DFT results

compound	symmetry	system	theory	remark	theoretical band gap [eV]	observed
tetragonal BaPbTiNbO₆	I4/mmm, #139	pressure: 4.5 GPa	HSE06	-	0.00	-
KIn2TiCl6	R3	-	BLYP	-	0.00	-
rhombohedral IrBO₃	R3̄c, #167	-	HSE06	-	3.60	-
cubic cadmium selenide	Fm3̄m, #225	uniaxially strained by -1.5% along [001]	HSE06	doubtful	0.30	unstrained CdSe (phase not stated): band gap 1.8 eV (bulk value)
trigonal Sn₂PtS₃Se₃	P3m1, #156	+1% uniaxial deformation along [11̄00], cell otherwise fixed	r2SCAN+D3(BJ)	-	0.43	-
triclinic C₃H₆N₈	P1̄, #2	pressure: 2 GPa	HSE06+D3(BJ)	-	5.24	-
In3AlSb4	R-3m	-	MS-B86bl	-	0.00	-
monoclinic SbP₅	Cm, #8	(001) plane strained biaxially by -1.5%	HSE06+D3(BJ)	-	0.00	-
pyrochlore indium germanate	-	-	GAM	-	1.60	In2Ge2O7 (C2/m): band gap 4.43 eV
rhombohedral Sn₂GeSe₆	R3̄, #148	-	HSE06	-	0.99	-
monoclinic Pt₃PdGe₄	Pm, #6	at the lattice parameters of Pt₃NiGe₄	HSE06	-	0.00	-
Sn3SSe2Te3	P3m1	-	LDA	-	0.00	-
CsAuSe2	P4/mbm	at 0.5 GPa	evGW0@r2SCAN	-	2.32	-
hexagonal silica	P6₂22, #180	uniaxially strained by +1.2% along [0001]	evGW@r2SCAN	-	9.72	unstrained SiO2 (amorphous): band gap 8.9 eV (approximate)
monoclinic KRb₅Ag₂Br₄	C2/m, #12	uniaxially strained by -2.25% along [100]	HSE06	-	2.28	-
monoclinic HfSi₄C₄Sn	Cm, #8	-	optB88-vdW	-	0.00	-